{"formula": "bare W(110)", "case": "surface W atom (bonded to 10 W, and to N of the adsorbate; 0.1 Å above the adsorbate-free surface's top heavy atom; one of 3 alike) beside intact adsorbed N2O, coverage 0.88 per nm²", "xc": "RPBE ΔSCF on r2SCAN+rVV10 geometries", "remark": "its lab check passed, but had no case like this; at best metastable, as a reacted form is lower", "binding energy of the W 4f7/2 photoemission line (zero at the Fermi level, calibrated using one measured line) [eV]": 31.30, "W 4f7/2 binding energy shift relative to the substrate peak [eV]": -0.09}